First-principles data

## two-atom system of uncharged Cu and W in free space, lowest electronic state found, positive if the W end is positive
scalar-relativistic r2SCAN results
dipole moment at a separation of 1.4 Å: 1.97 D
dipole moment at a separation of 1.5 Å: 1.82 D
dipole moment at a separation of 1.6 Å: 1.58 D
dipole moment at a separation of 1.8 Å: 1.06 D
dipole moment at a separation of 2 Å: 0.69 D
dipole moment at a separation of 2.2 Å: 0.54 D

## KAu₄In₂ (I4/mcm), r2SCAN structure
HSE06 results
areal ballistic conductance for transport normal to the (001) plane: 0.570 ×10¹⁵ S/m²
areal ballistic conductance for transport normal to the (100) plane: 0.295 ×10¹⁵ S/m²
areal ballistic conductance for transport normal to the (110) plane: 0.283 ×10¹⁵ S/m²
areal ballistic conductance for transport normal to the (101) plane: 0.474 ×10¹⁵ S/m²
areal ballistic conductance for transport normal to the (111) plane: 0.427 ×10¹⁵ S/m²

## cerium-doped Hf₀.₅Zr₀.₅O₂, orthorhombic, space group Pbcn (No. 60), 3.12% cation-site doping, stress-free, one quasi-random Zr16Hf15CeO64 cell
r2SCAN+rVV10 results
min(a_pc, b_pc, c_pc): 4.978 angstrom
intermediate pseudocubic lattice constant: 5.208 angstrom
longest pseudocubic lattice parameter: 5.680 angstrom

## beryllium-doped ZrO₂ in the polar Pca2_1 phase, Be on 3.12% of cation sites with compensating V_O on 1.56% of O sites, (111) film at -2% biaxial strain, one quasi-random Zr31BeO63 cell
r2SCAN+rVV10 results
remark: not checked against measurements
mean static relative permittivity at constant strain: 23.6
through-thickness static dielectric constant at fixed strain: 25.4
mean high-frequency relative permittivity: 4.99
static dielectric constant along the long a axis at fixed strain: 20.2
κ along b (static, fixed strain): 24.6
clamped static relative permittivity along the polar axis c: 26.0

## decomposition of surface-bound CCHCHCCCHO to surface-bound CCHCHCCCO and hydrogen adatom on Mo(111)
RPBE//rev-vdW-DF2 results
remark: not checked against measurements
reaction energy at infinite separation of the adsorbed species: -0.32 eV

## gaseous MnO⁻, quintet, anion of: manganese monoxide
ωB97X-D3(BJ) results
manganese–oxygen distance: 1.664 angstrom

## a free-standing (111) film of 5 cation layers cut from cubic P-43m HfO2, at -6% biaxial strain, bare, held to its symmetry
r2SCAN+rVV10 results
remark: not checked against measurements; keeps its phase only while its symmetry is held
avg. O bond length (O CN = 3, negative polar face): 2.14 angstrom
avg. O Bader charge (bound to 3 cations, negative polar face): -1.33 e
avg. O bond length (O CN = 4, negative polar face): 2.20 angstrom
avg. O Bader charge (bound to 4 cations, negative polar face): -1.33 e

## Pt (Fm3̄m), free-standing (111) slab, 0.68 nm thick,, 3 atomic layers
PBEsol results
remark: not checked against measurements
energy ΔE above the bulk crystalline phase (T = 0 K): 0.526 eV/atom
excess energy per unit nominal surface area at 0 K: 1.90 J/m^2

## wet-etch step in which aqueous OH⁻ breaks the Ge-O bond of the GeO₂ cluster model GeCl₃-OGeH₃, 3 further explicit waters, etchant at 1 mol/L, associative path
r2SCAN-D4/SMD//B3LYP-D4 results
remark: this method missed its lab check
Gibbs free energy of association of the separated reactants into the reactant complex at 25 °C: 35.9 kJ/mol
ΔG‡(TS1) vs. separated reactants (Ge–O formation + H transfer, 25 °C): 44.5 kJ/mol
relative Gibbs energy of intermediate 1 (adduct, 25 °C, separated reactants = 0): -62.6 kJ/mol
ΔG(separated reactants → transition state 2) for forming the Ge–O bond at 25 °C: -39.8 kJ/mol
Gibbs free energy of the second intermediate (adduct) relative to the separated reactants at 25 °C: -48.7 kJ/mol
ΔG(TS3, 2 H transfers) vs. separated reactants at 25 °C: -29.6 kJ/mol

## quartz (SiO₂) (P3₂21), Li-C pair (Liᵢ–C_Si), charge -1, C1 symmetry, local vibrational mode: the 2nd highest of 3, an asymmetric O-C-O stretch, in a phonon gap
r2SCAN results
mode kinetic energy fraction on the defect C: 0.44
mode kinetic energy fraction on O at 1.35 Å from the defect's C: 0.17
kinetic energy fraction of the mode localized on an O atom near the defect: 0.09
mode kinetic energy fraction on O at 1.33 Å from the defect's C: 0.07
vibration angle of the defect's C atom with respect to the c-axis: 15 °

## Cu (Fm3̄m), N_i–P_Cu defect pair, 108-site supercell, 3.34 Å apart, sharing 3 host neighbours, N beside 6 Cu
r2SCAN results
remark: not checked against measurements; may not be converged with the k-mesh
binding energy (positive for attraction): -0.037 eV

## α-Al₂O₃ (R3̄c), substitutional Au impurity at the Al site, charge -2, Au relaxed off the site, no free-carrier scattering, 1e20 defects/cm³, averaged over directions
r2SCAN + T-matrix and Boltzmann transport results
remark: this method missed its lab check on dopants that give free carriers
phonon thermal conductivity at 300 K with the defect's mass mismatch but unchanged force constants: 27.6 W/(m·K)